DFT results

silver iron sulfide (AgFeS2) (#122); r2SCAN; average frequency weighted by the Ag partial VDOS: 70 cm-1; average frequency weighted by the Fe partial VDOS: 200 cm-1; average frequency weighted by the S partial VDOS: 246 cm-1
Ba2CrWO6 (I4/mmm); r²SCAN+U; average frequency weighted by the Ba partial VDOS: 102 cm-1; average frequency weighted by the Cr partial VDOS: 233 cm-1; average frequency weighted by the W partial VDOS: 193 cm-1; average frequency weighted by the O partial VDOS: 399 cm-1
Al1 Te2 Y1 (#6); r²SCAN+rVV10; average frequency weighted by the Y partial VDOS: 132 cm-1; average frequency weighted by the Al partial VDOS: 215 cm-1; average frequency weighted by the Te partial VDOS: 106 cm-1
Al2 B2 Fe3 (#65); r2SCAN; average frequency weighted by the Fe partial VDOS: 238 cm-1; average frequency weighted by the Al partial VDOS: 297 cm-1; average frequency weighted by the B partial VDOS: 616 cm-1
huntite-type neodymium gallium borate; r2SCAN; average frequency weighted by the Nd partial VDOS: 135 cm-1; average frequency weighted by the Ga partial VDOS: 233 cm-1; average frequency weighted by the B partial VDOS: 904 cm-1; average frequency weighted by the O partial VDOS: 525 cm-1
AgBiP2Se6 (R-3); r²SCAN+rVV10; average frequency weighted by the Ag partial VDOS: 49 cm-1; average frequency weighted by the Bi partial VDOS: 73 cm-1; average frequency weighted by the P partial VDOS: 365 cm-1; average frequency weighted by the Se partial VDOS: 132 cm-1
Ag6 F8 Mg1 (#148); r2SCAN; average frequency weighted by the Ag partial VDOS: 85 cm-1; average frequency weighted by the Mg partial VDOS: 348 cm-1; average frequency weighted by the F partial VDOS: 231 cm-1
Ag4 P10 Sn1 (#160); r2SCAN; average frequency weighted by the Ag partial VDOS: 94 cm-1; average frequency weighted by the Sn partial VDOS: 108 cm-1; average frequency weighted by the P partial VDOS: 311 cm-1
O6 Sc1 V2 (#8); r²SCAN+U; average frequency weighted by the Sc partial VDOS: 232 cm-1; average frequency weighted by the V partial VDOS: 381 cm-1; average frequency weighted by the O partial VDOS: 434 cm-1
MgCo2SbO6 (R3); r²SCAN+U; average frequency weighted by the Mg partial VDOS: 318 cm-1; average frequency weighted by the Co partial VDOS: 272 cm-1; average frequency weighted by the Sb partial VDOS: 242 cm-1; average frequency weighted by the O partial VDOS: 482 cm-1
Zr5Sn3B (P63/mcm); r2SCAN; average frequency weighted by the Zr partial VDOS: 163 cm-1; average frequency weighted by the Sn partial VDOS: 134 cm-1; average frequency weighted by the B partial VDOS: 466 cm-1
Mn1 O6 Sn1 Y2 (#146); r²SCAN+U; average frequency weighted by the Y partial VDOS: 186 cm-1; average frequency weighted by the Mn partial VDOS: 188 cm-1; average frequency weighted by the Sn partial VDOS: 210 cm-1; average frequency weighted by the O partial VDOS: 409 cm-1
Cs1 F4 Mn1 (#85); r²SCAN+U; average frequency weighted by the Cs partial VDOS: 61 cm-1; average frequency weighted by the Mn partial VDOS: 302 cm-1; average frequency weighted by the F partial VDOS: 269 cm-1
Mg1 O4 Te1 (#14); r2SCAN; average frequency weighted by the Mg partial VDOS: 313 cm-1; average frequency weighted by the Te partial VDOS: 259 cm-1; average frequency weighted by the O partial VDOS: 479 cm-1
BaNiF5 (P212121); r²SCAN+U; average frequency weighted by the Ba partial VDOS: 97 cm-1; average frequency weighted by the Ni partial VDOS: 325 cm-1; average frequency weighted by the F partial VDOS: 296 cm-1
Bi2In4S9 (P-3c1); r2SCAN; average frequency weighted by the Bi partial VDOS: 78 cm-1; average frequency weighted by the In partial VDOS: 109 cm-1; average frequency weighted by the S partial VDOS: 216 cm-1
Ag2 O12 Sr1 V4 (#125); r2SCAN; average frequency weighted by the Ag partial VDOS: 82 cm-1; average frequency weighted by the Sr partial VDOS: 136 cm-1; average frequency weighted by the V partial VDOS: 397 cm-1; average frequency weighted by the O partial VDOS: 421 cm-1
pentatitanium trisilicide (Ti5Si3) (#193); r2SCAN; average frequency weighted by the Ti partial VDOS: 240 cm-1; average frequency weighted by the Si partial VDOS: 316 cm-1
Al2 Ca1 Si2 (#164); r2SCAN; mean phonon frequency: 248 cm-1; Debye characteristic temperature from the first moment of the phonon spectrum: 476 K; maximum phonon gap: 25 cm-1; E_ZPE: 46.1 meV atom⁻¹; heat capacity per unit mass at constant volume and 298 K: 0.728 J g⁻¹ K⁻¹ [expt.: Debye temperature 390 K (Al2 Ca1 Si2 type, calorimetric, relaxation calorimetry)]
tetragonal lanthanum oxyfluoride; r2SCAN; average frequency weighted by the La partial VDOS: 146 cm-1; average frequency weighted by the O partial VDOS: 377 cm-1; average frequency weighted by the F partial VDOS: 230 cm-1
Al16 Pd7 Zr6 (#225); r2SCAN; average frequency weighted by the Zr partial VDOS: 155 cm-1; average frequency weighted by the Pd partial VDOS: 141 cm-1; average frequency weighted by the Al partial VDOS: 281 cm-1
Bi1 Cl1 O2 Sr1 (#63); r2SCAN; average frequency weighted by the Sr partial VDOS: 131 cm-1; average frequency weighted by the Bi partial VDOS: 119 cm-1; average frequency weighted by the O partial VDOS: 400 cm-1; average frequency weighted by the Cl partial VDOS: 109 cm-1
LiAsF6·3H2O (#186); r²SCAN+rVV10; average frequency weighted by the Li partial VDOS: 372 cm-1; average frequency weighted by the H partial VDOS: 1664 cm-1; average frequency weighted by the As partial VDOS: 345 cm-1; average frequency weighted by the O partial VDOS: 393 cm-1; average frequency weighted by the F partial VDOS: 345 cm-1
La4 Sb1 Se1 Te2 (#10); r²SCAN+rVV10; average frequency weighted by the La partial VDOS: 98 cm-1; average frequency weighted by the Sb partial VDOS: 122 cm-1; average frequency weighted by the Te partial VDOS: 105 cm-1; average frequency weighted by the Se partial VDOS: 135 cm-1
Bi2NiO6 (P42/mnm); r²SCAN+U; mean phonon frequency: 329 cm-1; Debye characteristic temperature from the first moment of the phonon spectrum: 631 K; maximum phonon gap: 98 cm-1; E_ZPE: 61.2 meV atom⁻¹; heat capacity per unit mass at constant volume and 298 K: 0.310 J g⁻¹ K⁻¹
As2 Fe1 O8 Sc1 (#119); r²SCAN+U; average frequency weighted by the Fe partial VDOS: 189 cm-1; average frequency weighted by the Sc partial VDOS: 278 cm-1; average frequency weighted by the As partial VDOS: 334 cm-1; average frequency weighted by the O partial VDOS: 463 cm-1
Mg1 O6 Ru1 Sb1 (#102); r2SCAN; average frequency weighted by the Mg partial VDOS: 333 cm-1; average frequency weighted by the Ru partial VDOS: 270 cm-1; average frequency weighted by the Sb partial VDOS: 227 cm-1; average frequency weighted by the O partial VDOS: 468 cm-1
α-Ba2ZrF8; r2SCAN; average frequency weighted by the Ba partial VDOS: 99 cm-1; average frequency weighted by the Zr partial VDOS: 253 cm-1; average frequency weighted by the F partial VDOS: 281 cm-1
ordered HgSn0.5Si0.5As2 (#82); r²SCAN+rVV10; average frequency weighted by the Hg partial VDOS: 61 cm-1; average frequency weighted by the Sn partial VDOS: 132 cm-1; average frequency weighted by the Si partial VDOS: 323 cm-1; average frequency weighted by the As partial VDOS: 172 cm-1
NdNiAl (P-62m); r2SCAN; average frequency weighted by the Nd partial VDOS: 100 cm-1; average frequency weighted by the Ni partial VDOS: 130 cm-1; average frequency weighted by the Al partial VDOS: 240 cm-1
Mg6 Mn1 Se8 (#225); r2SCAN; mean phonon frequency: 169 cm-1; Debye characteristic temperature from the first moment of the phonon spectrum: 323 K; maximum phonon gap: 0 cm-1; E_ZPE: 31.3 meV atom⁻¹; heat capacity per unit mass at constant volume and 298 K: 0.423 J g⁻¹ K⁻¹
AuSb2 (Pa-3); r2SCAN; average frequency weighted by the Au partial VDOS: 89 cm-1; average frequency weighted by the Sb partial VDOS: 115 cm-1